| formula | space group | case | functional | lowest optical phonon at the zone centre (negative if imaginary) [cm⁻¹] |
|---|---|---|---|---|
| InGaSe2Te | Cm, #8 | under biaxial strain of -2.25% in the (001) plane | r2SCAN+D3(BJ) | 14.23 |